First-principles data

Within r²SCAN ΔSCF, Ge on the Si site complexed with Li at an interstitial site (Ge_{Si}–Li_{i}) in α-quartz silicon dioxide in P3221, no. 154 (charge -1, atom: Ge with 3 O at 1.86 to 1.94 Å, part of the defect) (remark: such values missed their lab check) is found to have a core-level Ge 2p binding-energy shift (relative to Ge on Si's site at charge 0) of -3.08 eV, an initial-state part of the Ge 2p shift (relative to Ge on Si's site at charge 0) of -2.86 eV and a final-state (screening) part of the Ge 2p shift (relative to Ge on Si's site at charge 0) of -0.22 eV.
The reaction Si-N + HBr → Si-Br + H-N of one molecule with one Si-N bond in amorphous Si4O5N2 network (at one 1.73 Å bond picked as typical, with the attacked Si bonded to 2 O and 2 N, and the leaving N to 3 Si at angles of 107° and 129° to the bond) was studied in transition-state theory on r²SCAN+rVV10 (remark: not checked against measurements; a learned potential made the glass; the highest of 2 saddles; the attacked bond doesn't fully break; no tunnelling or back reaction), where its log10 of the prefactor in s⁻¹ (including the zero-point term, 25 °C) equals 12.4, its log10 of the rate constant in s⁻¹ (once the molecule is beside the bond, 400 °C) equals -2.9, its log10 of the rate per bond in s⁻¹ (in equilibrium with the gas at 1 bar, 400 °C) equals -7.0, its log10 of the prefactor in s⁻¹ (including the zero-point term, 400 °C) equals 12.2, its log10 of the rate constant in s⁻¹ (once the molecule is beside the bond, 900 °C) equals 3.4 and its log10 of the rate per bond in s⁻¹ (in equilibrium with the gas at 1 bar, 900 °C) equals -1.7.
Within r²SCAN + T-matrix and Boltzmann transport, the Sb vacancy in gallium antimonide (charge +3, no free-carrier scattering) (remark: this method missed its lab check on dopants that give free carriers; the defect's scattering is probably a little low; a lower structure may have been missed; this charge state may not be the stable one) is found to have a threshold defect concentration (lowering the lattice thermal conductivity at 300 K by 10%) of 1.4e+18 cm⁻³ and a threshold defect concentration (lowering the lattice thermal conductivity at 300 K by 50%) of 2.1e+19 cm⁻³.
A C atom (bonded to O and 2 C, and to O of the surface) of intact adsorbed hexafluoroacetylacetone (enol) on hydroxyl-terminated hexagonal La2O3(0001) with a surface OH density of 10.0 nm⁻² (coverage 0.83 per nm²) was studied in r²SCAN on r²SCAN+rVV10 geometries (remark: one of several forms of this termination; the surface is metastable, as it has a lower form; a bond of the surface opens), where its Bader charge of C (ground state) equals 1.18 e.